interstitial H in a stack of monoclinic HfO2(010) between TiN(001) electrodes with 3.7 extra O per nm² (sheet concentration of 9.4×10¹³ cm⁻² in monoclinic-phase HfO2, located 5.6 Å from the electrode's outer atomic plane at interface 1) was studied in r²SCAN (remark: one site in one model; includes a wider rearrangement of the stack; only one void was searched; not checked against measurements), where its formation energy with EF at the electrode Fermi level, relative to H2 molecules equals 0.78 eV.
Within LAK, interstitial O in a Mo(110)/m-HfO2(010)/Mo(110) stack (sheet concentration of 9.4×10¹³ cm⁻² in monoclinic-phase HfO2, located 6.2 Å from the electrode's outer atomic plane at interface 1) (remark: one site in one model; the defect moves or rebonds away from this site; only one void was searched; not checked against measurements) is found to have a formation energy with EF at the electrode Fermi level, relative to O2 molecules of -3.96 eV.